Q: What does r²SCAN give for the (100) surface plane of CaRhPtGa2 in P4/nmm (6.4 Å thick layer)?
A: The mean distance to the nearest neighbour is 2.562 Å, the distance between the film's outermost nuclei is 4.518 Å and the shortest distance between two atoms is 2.400 Å.

Task: estimate the rev-vdW-DF2 result for Pt2GeSi2 in P21/m (remark: doubtful: it includes the strain energy of another functional's geometry).
Answer: formation energy -0.4 eV/atom

Task: estimate the r2SCAN-L result for a 2D form of Ta5S8 in C2/m (1-layer-thick film) (remark: doubtful: it includes the strain energy of another functional's geometry).
Answer: formation energy -1.2 eV/atom

Q: What does HSE give for Y3O in R-3c?
A: The density of states within about 0.4 eV of the Fermi level is 0.789 states/eV per atom.

Q: What does GGA-PBEsol give for the (11-20) surface plane of SrGeTeO6 in P312 (5.1 Å thick layer)?
A: The ionization energy is 6.1 eV.

Task: estimate the GGA-PBEsol result for Te substituting for Cl (site 1 of 2) in CuGaCl2I2 in P1 (1 in 12).
Answer: substitution energy 2.0 eV

Q: What does HSE give for In4SiCS2 in I-42m?
A: The volume is 24 Å³/atom.

Q: What does GGA-PBEsol give for the (010) surface of Pt3S2Se2Te2 in C2/m (7.7 Å film)?
A: The mean distance to the nearest neighbour is 2.393 Å, the distance between the film's outermost nuclei is 6.556 Å and the shortest distance between two atoms is 2.233 Å.

Q: What does r2SCAN-L give for a molybdenum-on-titanium substitution (Mo_Ti) in Ti2GaC MAX phase in P63/mmc (1 out of 16)?
A: The density of states within about 0.4 eV of the Fermi level is 0.389 states/eV per atom.

Q: What does GGA-PBEsol give for Bi2OSF2 in Pmc21 (remark: without LO-TO splitting)?
A: The highest zone-center phonon frequency is 480 cm-1.

Q: What does SG4 give for a neutral vacancy on the mercury sublattice (V_Hg) in a sheet of HgI2 (24-atom supercell, Hg-rich conditions) (remark: doubtful: it includes the strain energy of another functional's geometry)?
A: The formation energy is 1.4 eV.

Q: What does HSE give for neutral antisite silver on the aluminum sublattice (Ag_Al) in Au2Ag5Al in Pbam (32-atom supercell)?
A: The density of states within about 0.4 eV of the Fermi level is 0.226 states/eV per atom.